Compound, Symmetry, Functional, Result
CeAgVO5, C2/c, r2SCAN meta-GGA, ⟨q_Bader⟩(Ag) 0.72 e; ⟨q_Bader⟩(Ce) 2.46 e; ⟨q_Bader⟩(V) 2.27 e; ⟨q_Bader⟩(O) -1.09 e
TiVMo4, P4/mmm, r2SCAN meta-GGA, V quadrupolar coupling magnitude 0.909 MHz; max. NQR freq. (V) 0.195 MHz
Cs2NaInH6, Fm-3m, r2SCAN meta-GGA, pressure derivative of the band gap 68.7 meV/GPa; computed dE_g/d ln V -1.62 eV; computed direct-gap volume deformation potential aV -2.29 eV; bulk modulus 23.5 GPa
Sr3NiInO6, P21/c, r2SCAN+U, O 2p PDOS per atom integrated over occupied states 5.2; mean energy of the filled oxygen 2p states measured from the valence band edge -2.22 eV
CaPt4Sn, F-43m, r2SCAN meta-GGA, density of states at the Fermi level 0.60 per eV per atom
C7H7NO3S, P-1, r2SCAN+rVV10 shifted to the HSE06 gap, optical absorption edge at 1 μm⁻¹ (direct transitions only) 2.99 eV; computed energy difference ΔE (absorption onset minus band gap) 0.07 eV; optical absorption edge at 10 μm⁻¹ (direct transitions only) 3.06 eV; absorption coefficient at 589 nm from direct transitions 0.00 per μm; maximum theoretical PV efficiency for a 0.5-micrometer-thick absorber (direct absorption only) 4.0 %
MnPdAs2, Pmn21, r2SCAN meta-GGA, density of states at the Fermi level 0.44 per eV per atom
C16H12BClN2, P21, r2SCAN+rVV10, formation energy from the elements -0.09 eV atom⁻¹
La4BiSb2N2, C2/m, r2SCAN+rVV10, ε1 at 633 nm 12; imaginary relative permittivity (2nk) at 633 nm 16
MgPt4Cu3, Pmma, r2SCAN meta-GGA, worst-axis resistivity scaling figure of merit ρ0 × λ 14.7 ×10⁻¹⁶ Ω m²
BaV2F7, P21/c, HSE06 hybrid DFT, computed Eg^dir 1.00 eV
Ba4AgZn3, Pmm2, r2SCAN meta-GGA, ⟨q_Bader⟩(Ba) 1.01 e; ⟨q_Bader⟩(Ag) -1.19 e; ⟨q_Bader⟩(Zn) -0.95 e
RuRh5Pt2, I4/mmm, r2SCAN meta-GGA, ⟨q_Bader⟩(Ru) 0.26 e; ⟨q_Bader⟩(Rh) 0.04 e; ⟨q_Bader⟩(Pt) -0.23 e
NaAl(SeO4)2, C2/m, r2SCAN meta-GGA, elastic stiffness C11 96.6 GPa; elastic stiffness C12 47.1 GPa; elastic stiffness C13 12.7 GPa; elastic stiffness C22 214 GPa; elastic stiffness C23 25.3 GPa; elastic stiffness C33 47.9 GPa
xenotime holmium phosphate, -, r2SCAN meta-GGA, in-plane (ab) hole effective mass 2.3 m_0; hole effective mass along the c axis 8.2 m_0
Ca2HfSnN4, P2/m, r2SCAN meta-GGA, pressure derivative of the band gap 4.5 meV/GPa; computed dE_g/d ln V -0.74 eV; bulk modulus 166 GPa